Simulation summary

HSE06 hybrid DFT gives P on Al's site in amorphous Zr2Al2O7 (mean over sites) (remark: this method failed its lab check; a learned potential made the glass) a transition level ε(0/-) measured from the VBM of 4.48 eV, a transition level ε(0/-) measured down from the CBM of 0.79 eV, a transition level ε(2+/0) measured from the VBM of 3.62 eV and a transition level ε(2+/0) measured down from the CBM of 1.65 eV.

r2SCAN meta-GGA gives C on O's site in amorphous Hf2Si2O5N2 (mean over sites) (remark: the same calculation in HSE06 failed its lab check in oxides; a learned potential made the glass) a transition level ε(2+/+) measured from the VBM of 1.20 eV, a transition level ε(+/0) measured from the VBM of 1.45 eV, a transition level ε(0/-) measured from the VBM of 1.34 eV, a transition level ε(-/2-) measured from the VBM of 1.91 eV, a transition level ε(2+/0) measured from the VBM of 1.32 eV and a transition level ε(+/-) measured from the VBM of 1.40 eV.

r2SCAN meta-GGA gives Ti on Si's site in amorphous Si4O5N2 (mean over sites) (remark: the same calculation in HSE06 failed its lab check in oxides; a learned potential made the glass) a transition level ε(+/0) measured from the VBM of -0.31 eV, a transition level ε(0/-) measured from the VBM of 3.18 eV and a transition level ε(-/2-) measured from the VBM of 4.11 eV.

HSE06 hybrid DFT predicts that Si on Al's site in amorphous MgAl2O4 (mean over sites) (remark: this method failed its lab check; a learned potential made the glass) has a transition level ε(+/-) measured from the VBM of 4.63 eV and a transition level ε(+/-) measured down from the CBM of 0.55 eV.